First-principles data

With GGA-PBEsol, we obtain for LaInSi$_{2}$ in P-3m1, #164 (remark: without LO-TO splitting) a maximum zone-center phonon frequency (no LO-TO splitting) of 311 cm-1. With SevenNet-0 (machine-learned potential), we obtain for Pb$_{3}$Sn$_{2}$S$_{2}$Se$_{3}$ in R3m, #160 (-0.5% biaxial strain in the (11-20) plane) (remark: without LO-TO splitting) a maximum zone-center phonon frequency (no LO-TO splitting) of 196 cm-1. Calculations on GeSi$_{6}$C in R3m, #160 (at 15 GPa) with SevenNet-0 (machine-learned potential) (remark: without LO-TO splitting) yield a maximum zone-center phonon frequency (no LO-TO splitting) of 722 cm-1. Calculations on TaSe2H in R3m with r2SCAN+D3(BJ) (remark: without LO-TO splitting) yield a maximum zone-center phonon frequency (no LO-TO splitting) of 1273 cm-1.